Calculated properties

Within r2SCAN+U, F5NiSb (#2) is found to have a calculated band gap of 4.35 eV.
Within r2SCAN meta-GGA, CuLaPd4Sb2 (#166) is found to have a states at Fermi level with spin-orbit coupling of 0.48 per eV per atom.
InO8P2Ta (#12) was studied in r2SCAN meta-GGA, where its energy above hull equals 76 meV/atom, its cohesive energy equals 5.75 eV/atom, its density equals 4.26 g/cm³ and its formation energy with spin-orbit coupling equals -2.422 eV/atom.
C4H12ClP (#186) was studied in r2SCAN+rVV10, where its electron mass (in the ab plane) equals 0.60 m_e and its electron mass (along c) equals 0.66 m_e.
Within r2SCAN+U, Li3MnO12V4 (#1) is found to have a mean Bader charge (Li) of 0.91 e, a mean Bader charge (Mn) of 1.65 e, a mean Bader charge (V) of 2.26 e and a mean Bader charge (O) of -1.12 e.
LiNd5Se8 (#82) was studied in r2SCAN+rVV10 (remark: 4f levels left out), where its energy above hull equals 6 meV/atom and its density equals 6.48 g/cm³.
Within r2SCAN+U+rVV10, HgI6MnSb (#149) is found to have a net moment of 0.47 μB per atom.
In3LaMg2 (#194) was studied in r2SCAN meta-GGA, where its electrons per atom (filled shells, In 5p) equals 2.4 and its band centre from the Fermi level (filled shells, In 5p) equals -2.38 eV.
Within r2SCAN+U, LaTiF6 (Immm) is found to have a net moment of 0.12 μB per atom.
Within r2SCAN meta-GGA, AlB8Nb2V (#191) is found to have a bulk modulus of 258 GPa.
Within r2SCAN meta-GGA, Mo12NiSi3 (#47) is found to have a mean Bader basin volume (Mo) of 14.7 Å³, a mean Bader basin volume (Ni) of 12.7 Å³ and a mean Bader basin volume (Si) of 14.6 Å³.
AlCCo2Ru (#123) was studied in r2SCAN meta-GGA, where its bulk modulus equals 230 GPa.